According to DFT-PBEsol, trigonal Be₂HgZnSe₄ (P3m1) has an elastic constant C13 of 40.29 GPa, an elastic constant C33 of 152.8 GPa, an elastic constant C44 of 22.38 GPa, a Poisson's ratio (Hill average) of 0.309, a longitudinal speed of sound in a polycrystal of 4.140 km/s and a transverse speed of sound in a polycrystal of 2.175 km/s.
According to DFT (r2SCAN), monoclinic V₈CrW₃ (C2/m) has a volume of 13.8 Å³/atom.
According to LAK, InAl2BSb4 (R3m) has a density of states within about 0.2 eV of the Fermi level of 0.048 states/eV per atom.
According to MACE-MPA-0 (machine-learned potential), triclinic NaSeO₄ (P1̄) (remark: without LO-TO splitting) has a highest zone-center phonon of 836 cm-1.
At the MACE-MPA-0 (machine-learned potential) level, monoclinic Na₂ScAsS₄ (P2/m) shows a bulk modulus of 47 GPa.
At the hybrid DFT (HSE06) level, K2Li3I5 (C2/m) shows a volume of 35.3 Å³/atom.
At the HSEsol level, tetragonal CsLiMnTe₂ (I4̄m2) (remark: not the ground state) shows a calculated band gap of 2.03 eV.
According to r2SCAN+D4, monoclinic Li₃H₃As₂ (Pm) (remark: doubtful) has an electron effective mass of 0.55 m_e.
According to HISS, orthorhombic AuAgIn₃Sn (Pmm2) has a density of states within about 0.4 eV of the Fermi level of 0.319 states/eV per atom.
According to AM05, tetragonal CsTl₂NbSe₄ (I4̄2m) has a volume of 34.4 Å³/atom.
At the MACE-MPA-0 (machine-learned potential) level, monoclinic IrIn₂ (C2/m) shows a formation energy of -0.12 eV/atom.
According to DFT-PBEsol, AuCu3-type YPd₃ has a density of states within about 0.2 eV of the Fermi level of 0.580 states/eV per atom, a mean Fermi velocity of 4.077 10⁵ m/s, a Drude plasma energy (mean over directions) of 4.678 eV and a resistivity times mean free path, ρλ (mean over directions) of 13.51 10⁻¹⁶ Ω m².